Simulation summary

## ZrIrP [Pnma, No. 62], (100) facet, thickness t = 6.5 Å
r²SCAN results
nearest-neighbor distance averaged over all atoms: 2.443 Å
film thickness (nucleus to nucleus): 5.986 Å
shortest nearest-neighbor distance: 2.272 Å

## Cd5ZnO6 [C2/m, No. 12], (010) facet, thickness t = 4.9 Å
r²SCAN results
nearest-neighbor distance averaged over all atoms: 2.214 Å
film thickness (nucleus to nucleus): 3.167 Å
shortest nearest-neighbor distance: 2.145 Å